Computed values

1. rock-salt LuSe (Fm-3m): PBE (remark: without LO-TO splitting) highest optical phonon frequency at Γ 181 cm-1
2. Cd3B2Ge3C2 (P-6m2): PBEsol calculated E_gap 0.00 eV
3. tetragonal vanadium tungsten chromium nitride VWCr2N2 (No. 99): PET-OMat-S (machine-learned potential) atomic volume 10.3 A^3/atom
4. orthorhombic LiPbAlBi2 intermetallic (No. 47): PET-OMAD-S (machine-learned potential) (remark: doubtful: it relaxed to a cell whose proportions differ from the given one's by over 8%) frequency of the lowest Γ-point optical mode (negative values denote imaginary frequencies) -25.97 cm-1
5. tetragonal perovskite PbTiO3, -1% biaxial strain in the (001) plane: SCAN mean in-plane stress σ∥ (positive = tensile) -1.505 GPa
6. orthorhombic NbMo intermetallic (No. 65), at 8 GPa: PBEsol atomic volume 15.8 A^3/atom
7. rhombohedral MnNi intermetallic (No. 166), on the lattice of MoNi: PBEsol ⟨vF⟩ 2.712 10⁵ m/s, spin polarization P close to the Fermi level -29.50 %, largest on-site spin moment 3.195 μ_B
8. zinc blende GaSb (No. 216), +3% uniaxial strain along [111]: rev-vdW-DF2 frequency of the lowest Γ-point optical mode (negative values denote imaginary frequencies) 194.2 cm-1
9. hexagonal Ni2OS (No. 187), at 10 GPa: PBEsol density of states within about 0.2 eV of the Fermi energy 0.517 states/eV per atom
10. rhombohedral indium scandium oxide InScO3 (No. 155): PBEsol average electron effective mass 0.34 m0
11. orthorhombic ordered ZnS0.5Se0.5 (No. 31), +0.8% biaxial strain in the (010) plane: HSE06@PBE calculated E_gap 2.60 eV
12. rhombohedral manganese iron telluride Mn2FeTe3 (No. 167), +3% biaxial strain in the (0001) plane: PBEsol atomic volume 20.0 A^3/atom
13. hexagonal molybdenum zirconium selenide MoZrSe4 (No. 187): rev-vdW-DF2 frequency of the lowest Γ-point optical mode (negative values denote imaginary frequencies) 20.21 cm-1
14. rhombohedral YOF, -1.2% biaxial strain in the (0001) plane: PET-MAD-S 1.6 (machine-learned potential) ΔE vs. the undeformed cell 2.745 meV per atom, mean in-plane stress σ∥ (positive = tensile) -2.878 GPa
15. monoclinic ordered Ge0.3Si0.7 (No. 8), +2.4% uniaxial strain along [100], other dimensions held: PBE (remark: doubtful) average electron effective mass 0.27 m0
16. monoclinic iron gallium antimonide Fe2GaSb (No. 4): PBEsol (remark: doubtful: it includes the strain energy of another functional's geometry) formation enthalpy 0.03 eV/atom
17. Ge4STe3 (Pm), -1% uniaxial strain along [001]: HSE06 calculated minimum direct band gap 0.750 eV
18. Ag4AsF (R-3m): rSCAN density of states within about 0.2 eV of the Fermi energy 0.159 states/eV per atom
19. tetragonal MnFe5Ni6 intermetallic (No. 123): MACE-MPA-0 (machine-learned potential) C44 117.2 GPa, polycrystalline Poisson's ratio ν (Hill average) 0.278, longitudinal sound velocity vl (polycrystalline) 5.741 km/s, aggregate shear-wave velocity VS 3.186 km/s, Debye temperature derived from elastic moduli 469.0 K
20. CoPt2Al2 (Imm2), on the lattice of CoNi2Al2: PBEsol calculated E_gap 0.00 eV
21. orthorhombic ordered Hf0.25Ti0.5Zr0.25Si (No. 47): optB86b-vdW (remark: doubtful: it includes the strain energy of another functional's geometry) formation enthalpy -0.51 eV/atom
22. orthorhombic FeMnPdNi intermetallic (No. 47): PBE theoretical density 8.703 g/cc, mean nearest-neighbor separation 2.627 Å, unit-cell parameter a 3.632 Å, cell parameter along the b axis 3.798 Å, lattice constant c 3.816 Å, mean distance between the manganese site and the 12 closest atoms 2.651 Å
23. TaRe2S5Se, ultrathin sheet: PBE unit-cell parameter a 3.219 Å, cell parameter along the b axis 17.00 Å, mean nearest-neighbor separation 2.415 Å, out-of-plane distance between the outermost atoms 3.271 Å, shortest center-to-vertex distance in the Se coordination polyhedron 2.538 Å, longest center-to-vertex distance in the Se coordination polyhedron 2.554 Å
24. Ga4SbAs2P (P-42m): GFN1-xTB (tight binding) atomic volume 24.8 A^3/atom